DFT results

DFT-HSE06 gives Cl on O's site next to Zr on Al's site in α-Al2O3 in R-3c (charge 0, spin 1, about C1 symmetry, nucleus: Cl with 3 Al at 2.11 to 2.26 Å and 1 Zr at 2.35 Å, part of the defect, 2.35 Å from the atom with the most spin) (remark: the ground state is unsure; the isotropic part lacks core polarization; in a test radical the isotropic part was over 25% off the all-electron value) a ³⁵Cl HFC tensor principal component (smallest in magnitude) of -2.28 MHz, a ³⁵Cl HFC tensor principal component (intermediate in magnitude) of -5.22 MHz and a ³⁵Cl A-tensor eigenvalue with the largest absolute value of -8.06 MHz.